| Crystal | Symmetry | System | Theory | Remark | Result |
|---|---|---|---|---|---|
| Gd,Sc-codoped polar orthorhombic (Pca2_1) HfO2 with Gd on 3.12% and Sc on 3.12% of the cation sites and compensating vacancies on 1.56% of the O sites | - | unstressed, disorder represented by a single Hf30GdScO63 quasirandom cell | DFT (PBEsol) | not checked against measurements | Hill bulk modulus 214 GPa; Hill shear modulus 105 GPa |
| gas-phase dissociative electron attachment e⁻ + GeCl2(OMe2) → GeCl2⁻ + Me2O | - | - | PBE0-D3(BJ)//ωB97X-D3(BJ) | not checked against measurements | thermochemical threshold energy at 0 K -0.83 eV |
| H-terminated Si(100)-(2×1), one H per surface dimer atom | - | butanethiol adsorbed, lateral cell area 1.18 nm², under 10 Pa of gas | transition-state theory on optB88-vdW//r2SCAN+rVV10 | not checked against measurements | log10 of the equilibrium fractional coverage by the intact molecule, ignoring reactions (250 °C) -8.3 |
| surface reaction Al(CH3)3Br(ads) + ScBr2(ads) → Al(CH3)2Br(ads) + Sc(CH3)Br2(ads) on Al/Sc-terminated Al3Sc(111) | - | - | harmonic transition-state theory on rev-vdW-DF2 | this method missed its lab check on barriers; an adsorbate has partly split; the saddle is only one stage's, and another may be higher; DFT didn't follow the whole path | log10 of the forward rate constant in s⁻¹ (200 °C, per site at unit coverages) 10.2; log10 of the forward rate constant in s⁻¹ (300 °C, per site at unit coverages) 10.6; log10 of the forward rate constant in s⁻¹ (400 °C, per site at unit coverages) 10.9 |
| reaction Co(tmeda)Cl2* → Co(CH3N(CH2)CH2CH2N(CH3)CH3)Cl2* + H* on Al/Co-terminated CoAl(110) | - | tmeda: tetramethylethylenediamine | r2SCAN+rVV10//rev-vdW-DF2 | the same calculation in rev-vdW-DF2 missed its lab check; the energy of spin polarization is rev-vdW-DF2's; may be off by tenths of an eV, from the treatment of spin; may be too high, as its change with spin is borrowed; the slab's lower magnetic state isn't used | activation barrier from the adsorbed reactant 0.40 eV |
| single Au atom on freestanding monolayer 1H-WS2 with one W and three adjacent S atoms removed from the upper face | - | - | rev-vdW-DF2 on r2SCAN+rVV10 geometries | not checked against measurements; leaving the opening costs more | barrier to pass through the sheet from its deepest site 0.57 eV |
| YIrSn | Pnma | r2SCAN structure, axes b < a < c | PBEsol + Boltzmann transport with a constant mean free path | not checked against measurements | transverse orbital magnetoresistance Δρ/ρ (averaged over three axes, with field times mean free path at 100 T nm) 2.6 %; transverse orbital magnetoresistance Δρ/ρ (averaged over three axes, with field times mean free path at 1000 T nm) 53 %; longitudinal orbital magnetoresistance Δρ/ρ (averaged over three axes, with field times mean free path at 100 T nm) 1.2 %; longitudinal orbital magnetoresistance Δρ/ρ (averaged over three axes, with field times mean free path at 1000 T nm) 18 % |
| aqueous equilibrium [TaF6]⁻ + F⁻ ⇌ [TaF7]²⁻ | - | - | LC-ωPBE-D3(BJ)/SMD//B3LYP-D4 with no outer waters | the same calculation in ωB97M-V/SMD missed its lab check; the method's mean absolute error on like measurements is 8.8 log units | log10 of the binding constant at 25 °C 6.4 |
| an isolated pair of neutral Co and Hg atoms | - | lowest electronic state found, relative to the separate atoms | scalar-relativistic MP2 | not checked against measurements | interaction energy (0.8 Å apart) 454.1 eV; interaction energy (1.2 Å apart) 73.85 eV; interaction energy (1.3 Å apart) 48.74 eV; interaction energy (1.4 Å apart) 32.32 eV; interaction energy (1.8 Å apart) 5.417 eV; interaction energy (2 Å apart) 1.828 eV |
| the reaction N(CH3)2* + HCOOH* → HN(CH3)2* + HCOO* on Mo(111) | - | - | rev-vdW-DF2 | this method missed its lab check | activation barrier from the separately adsorbed reactants 0.35 eV |
| Ta-terminated rock-salt TaN(111) / Al-terminated θ-CuAl2(110) junction | - | layers listed bottom to top, 7:3 commensurate supercell, up to 1.6% strain, close-packed directions misaligned by 17° between successive crystals | DFT (PBEsol) | the same calculation in r2SCAN missed its lab check; an idealized interface; a lower structure may exist | work of adhesion (between the lower TaN and the upper CuAl2) 3.68 J/m² |
| clean (11-20) surface of AlN | - | reaction Be (adatom) + Al (top layer) → Be (top layer) + Al (adatom) (an adatom's exchange into the top layer), 1.07 nm² surface cell | HSE06-D3(BJ)//r2SCAN+rVV10 | not checked against measurements | activation barrier 1.16 eV; reverse barrier 1.66 eV |
| single Ir adatom at a close-packed step of W(110) | - | - | transition-state theory on RPBE with r2SCAN+rVV10's prefactor | the same calculation in r2SCAN+rVV10 missed its lab check on barriers; the prefactor is assumed, and may be tenfold off | rate per path of descending the step by exchange (25 °C) 1.2e-12 s⁻¹; rate per path of descending the step by exchange (100 °C) 7.6e-08 s⁻¹; rate per path of descending the step by exchange (250 °C) 0.023 s⁻¹; rate per path of descending the step by exchange (400 °C) 24 s⁻¹ |
| gas-phase reaction Al(C2H5)2(acac) → AlH(C2H5)(acac) + C2H4 | - | acac: acetylacetonate | PBE0-D3(BJ) | - | magnitude of the transition state's imaginary frequency 632 cm-1; C-H distance in the transition state (breaking bond) 1.595 Å; Al-C distance in the transition state (breaking bond) 2.235 Å; Al-H distance in the transition state (forming bond) 1.693 Å |
| Ni in place of one Si atom 3.1 Å below the Ni-terminated δ-Ni2Si(100) surface | - | axis convention b < a < c | r2SCAN+rVV10 on rescaled rev-vdW-DF2 geometries | the same calculation in rev-vdW-DF2 missed its lab check on pure metals; the clean slab may be magnetic | substitution energy (Ni taken from ferromagnetic solid Ni, Si returned to solid Si) 2.28 eV |
| Bi-doped antipolar orthorhombic Pbca Hf0.5Zr0.5O2 with 12.5% Bi on the cation sites and 3.12% charge-compensating O vacancies on the O sites | - | unstressed, disorder represented by a single Hf14Zr14Bi4O62 quasirandom cell | HSE06 on r2SCAN+rVV10 geometries | not checked against measurements | highest filled level relative to the polar Pca21 phase's (aligned at the anions) 0.06 eV; lowest empty level relative to the polar Pca21 phase's (aligned at the anions) 0.11 eV |
| bare MgO(100) | - | reaction Mg* + GaCl3(g) → [1 Ga in Mg's place, with 1 Cl adsorbed]* + MgCl2(g) at a top Mg atom (originally bonded to 5 O), 1.41 nm² cell | r2SCAN+rVV10 | not checked against measurements | reaction energy of the conversion 0.36 eV |
| a-Si3N4 with 4.3 F/nm² and 4.3 NH/nm² | - | reaction N-H* + HfCl4 → N-HfCl3* + HCl, lateral cell area 1.16 nm², under 10 Pa of gas | transition-state theory on ωB97M-V//r2SCAN+rVV10 | r2SCAN+rVV10 missed its lab check on sticking probabilities; its edge-sharing tetrahedra may be unusually reactive; one patch of a glass that a learned potential made; the slab has a lower form; with estimated vibrations | log10 of the net rate per site in s⁻¹, ignoring competing reactions (150 °C) -2.6; log10 of the net rate per site in s⁻¹, ignoring competing reactions (250 °C) -2.1; log10 of the net rate per site in s⁻¹, ignoring competing reactions (350 °C) -1.7; log10 of the net rate per site in s⁻¹, ignoring competing reactions (450 °C) -1.4 |
| gaseous Rh(acac) | - | name: (acetylacetonato)rhodium | ωB97M-V//ωB97X-D3(BJ) | a ground state's spin is unsure; spin-contaminated | Rh 4d share of the orbital emptied by vertical ionization 85 %; Rh 5s share of the orbital emptied by vertical ionization 6 %; O 2p share of the orbital emptied by vertical ionization 6 %; root-mean-square radius of the orbital emptied by vertical ionization 1.2 Å |
| V⁻ production from gas-phase VH by electron attachment with H atom loss | - | - | CCSD(T)//ωB97X-D3(BJ) | not checked against measurements | thermochemical threshold energy at 0 K 1.98 eV |
| reaction Cu(hfac)* + O* → Cu* + CF3C(O)2CHC(CF3)O* on Cu(111) | - | hfac: hexafluoroacetylacetonate | rev-vdW-DF2 | this method missed its lab check; the saddle is only one stage's, and another may be higher; DFT didn't follow the whole path | activation barrier from the separately adsorbed reactants 0.59 eV |
| amorphous InGaZnO4 | - | O atom (neighbours Zn at 2.03 Å (which has 5 O), In at 2.04 Å (4 O), Zn at 2.04 Å (4 O), Zn at 2.15 Å (4 O); 2.38 Å from the defect) at an O vacancy holding one H (charge +1; as H on metal; the missing O was bonded to 1 In, 1 Ga and 1 Zn; nearest metals Ga at 1.8 Å, Zn at 2.1 Å, In at 2.4 Å, Zn at 3.0 Å and Ga at 3.5 Å) | LAK on r2SCAN geometries | such values missed their lab check; a learned potential made the glass; includes a lasting rearrangement of the glass | quadrupole coupling C_Q of ¹⁷O -3.57 MHz; field-gradient asymmetry η 0.53 |
| antipolar Pbca polymorph of ZrO2 co-substituted with gallium (3.12% of metal sites) and scandium (3.12% of metal sites) and compensated by oxygen vacancies (1.56% of oxygen sites) | - | unstressed, disorder represented by a single Zr30GaScO63 quasirandom cell | r2SCAN+rVV10 | - | effective coordination number of O 3.4; mean bond length of O 2.138 Å |
| amorphous Al2O3 with 7.2 OH/nm² | - | reaction butanal → butanal* (bound by its C and its O), 1.11 nm² supercell | rev-vdW-DF2//r2SCAN+rVV10 | r2SCAN+rVV10 missed its lab check on barriers; one patch of a glass that a learned potential made; the slab has a lower form | transition-state energy (relative to the separated reactants) -0.52 eV |